First-principles data

TaSi₂C₃ in P3m1 | SCAN (remark: doubtful: it includes the strain energy of another functional's geometry) | formation enthalpy: 0.0 eV atom⁻¹